Simulation summary

Compound & Space group & Theory & Theoretical band gap [eV] \\
\hline
tetragonal Mg$_{2}$ScLiSi$_{2}$ & P-4m2, no. 115 & r²SCAN+rVV10 & 0.68 \\
rhombohedral VMgCsO$_{4}$ & R3, no. 146 & DFT-HSE06 & 5.48 \\